crystal, space group, case, functional, remark, result
bct silicon, #139, under 2 GPa, DFT-HSE06, -, relative volume variation -2.101 %
Ta3S2, I4/mmm, -, HSE06+D3(BJ), doubtful: this method may have relaxed the cell to another structure than the given one; without LO-TO splitting, highest Γ-point phonon frequency 342 cm^-1
Ni5InP, #123, -, PET-OMat-S (machine-learned potential), -, Hill shear modulus 70.09 GPa; E_Hill 185.2 GPa; elastic constant C11 247.1 GPa; elastic constant C12 150.9 GPa; elastic constant C13 121.7 GPa; elastic constant C33 267.9 GPa
AgAl4, #187, -, DFT-HSE06, -, density of states within about 0.2 eV of the Fermi energy 0.310 states/eV per atom
HfTaNbCu, #216, -, DFT-PBEsol, -, cell volume per atom 16.9 Å³ per atom
YLu3Zn2In2, #115, -, DFT-PBEsol, -, formation enthalpy -0.39 eV/atom
GaB2NP2, P3m1, -, DFT-PBEsol, -, formation enthalpy -0.48 eV/atom
ZrNb3C4, #139, -, r2SCAN+D3(BJ)-ATM, -, density of states within about 0.2 eV of the Fermi energy 0.321 states/eV per atom
Pt2Pd3, #139, -, SevenNet-l3i5 (machine-learned potential), -, Hill shear modulus 57.09 GPa; E_Hill 155.9 GPa; elastic constant C11 301.8 GPa; elastic constant C12 110.3 GPa; elastic constant C13 169.1 GPa; elastic constant C33 233.1 GPa
HfZr3O8, C222, -, DFT-r2SCAN, doubtful, directional harmonic mean hole mass ⟨1/mh*⟩⁻¹ 1.173 m0
BaLuCuSe3, #63, -, DFT-PBEsol, -, transverse sound velocity vt of the polycrystalline aggregate 2.045 km s⁻¹; Debye temperature ΘD from the average sound velocity 234.4 K
ScNb2Mg, #123, -, PBEsol+DMFT, -, largest local d moment surviving at long times in the paramagnet 0.189 μB; largest unscreened (instantaneous) d-shell local moment 1.811 μB; quasiparticle mass renormalization 1.133
Pb3MgSe2Te2, #160, -, DFT-PBEsol, -, volumetric mass density 7.613 g/cm^3; average nearest-neighbor distance 3.004 angstrom; lattice parameter a 4.328 angstrom; c-axis lattice parameter 42.73 angstrom; ⟨d⟩ from the Mg site to its 6 NNs 2.916 angstrom
Ca2LaS3, #164, -, WC, -, calculated bandgap energy 0.00 eV
ordered MgS0.5Te0.5, #156, -, PET-MAD-S 1.6 (machine-learned potential), without LO-TO splitting, highest Γ-point phonon frequency 388 cm^-1
zinc tin phosphide, #115, +1.6% (001) biaxial strain, DFT-PBEsol, -, cell volume per atom 22.6 Å³ per atom